First-principles data

LDA predicts that the point defect Ga_Hf in Hf2Si in I4/mcm, no. 140 (substituted fraction x = 1/16) has a near-Fermi-level density of states (DOS, window half-width ≈ 0.4 eV) of 0.544 states/eV per atom.
HSE06 gives Au substituting for Ag in BaCaAg2As2 in P-3m1 (1 in 8) a calculated largest gap near EF of 0.352 eV and a calculated energy of the lowest unoccupied state relative to the highest occupied state of 0.352 eV.
r2SCAN gives Zn2Cr3O8 in C2/m, no. 12 a shortest interatomic distance d_min of 1.863 Å.
vdW-DF3-opt1 predicts that Nb2Ir9Rh in P4/mmm, no. 123 has a near-Fermi-level density of states (DOS, window half-width ≈ 0.4 eV) of 0.813 states/eV per atom.